Calculated properties

r2SCAN+rVV10 gives NbTl₂I₅ (P4/mmm, tetragonal) a net magnetization of 0.0 μ_B/atom. r2SCAN meta-GGA predicts that InScSe₂ (R3̄m, rhombohedral) has a net magnetization of 0.0 μ_B/atom. HSE06 hybrid DFT predicts that double perovskite InSr₂SbO₆ has a net magnetization of 0.0 μ_B/atom. HSE06 hybrid DFT gives Sc₃BiSe₆ (R3̄, rhombohedral) a net magnetization of 0.0 μ_B/atom. DFT (PBEsol) gives Cs₃Bi₂V₂O₁₂As (C2/c, monoclinic) a net magnetization of 0.0 μ_B/atom. r2SCAN meta-GGA predicts that PtIrW (Imm2, orthorhombic) has a net magnetization of 0.0 μ_B/atom. r2SCAN meta-GGA predicts that MoTa₄TiAs₆ (P6̄m2, hexagonal) has a net magnetization of 0.0 μ_B/atom. r2SCAN meta-GGA predicts that Al₃CuTb₁₂ (Im3̄m, cubic) (remark: 4f moments left out; the magnetic order is undecided) has a net magnetization of 0.1 μ_B/atom. HSE06 hybrid DFT gives ordered BaHf₀.₅Ti₀.₅O₃ (Fm3̄m, cubic) a net magnetization of 0.0 μ_B/atom. HSE06 hybrid DFT predicts that LaSiTe₃ (R3̄, rhombohedral) has a net magnetization of 0.0 μ_B/atom. r2SCAN+rVV10 predicts that CaGe₅P₆Se₁₇S (Pc, monoclinic) has a net magnetization of 0.0 μ_B/atom. r2SCAN meta-GGA predicts that VCuTlCs₂Te₄ (C2, monoclinic) (remark: the magnetic order is undecided) has a net magnetization of 0.1 μ_B/atom. r2SCAN+U gives FeCr(BO3)2 (R-3) a net magnetization of 0.2 μ_B/atom. r2SCAN+U gives Co2Al2GeO8 (C2/m) a net magnetization of 0.0 μ_B/atom. r2SCAN meta-GGA gives W₆CaO₁₂ (R3̄, rhombohedral) a net magnetization of 0.0 μ_B/atom. HSEsol predicts that ordered Mg₀.₇₅Hg₀.₂₅Te (P4̄3m, cubic) has a net magnetization of 0.0 μ_B/atom.